With r2SCAN+rVV10, we obtain for cubic C(100)/Ir(100), which rearranged (remark: this method missed its lab check) an electronic permittivity of the film along the normal of 5.83.

Calculations on cubic LaAlO3(110)/HfN(100) with r2SCAN+rVV10 (remark: this method missed its lab check) yield an electronic permittivity of the film along the normal of 4.51.

Calculations on F-43m BN(110) on Im-3m Mo(110) with r2SCAN+rVV10 (remark: this method missed its lab check) yield an electronic permittivity of the film along the normal of 4.48.

With r2SCAN+rVV10, we obtain for trigonal La2O3(0001)/TiN(100) (remark: this method missed its lab check) an electronic permittivity of the film along the normal of 4.42.

With r2SCAN+rVV10, we obtain for cubic C(100)/Pd(100) (remark: this method missed its lab check) an electronic permittivity of the film along the normal of 5.82.

Calculations on β-Si3N4/Si(111) with r2SCAN+rVV10 (remark: not checked against measurements) yield an electronic permittivity of the film along the normal of 4.10.

With r2SCAN+rVV10, we obtain for PbZrO3(001) (distorted by relaxation)/Pd(100) (remark: this method missed its lab check) an electronic permittivity of the film along the normal of 5.73.

With r2SCAN+rVV10, we obtain for Pm-3m SrTiO3(110), distorted by relaxation, on P42/mnm RuO2(100) (remark: this method missed its lab check) an electronic permittivity of the film along the normal of 5.53.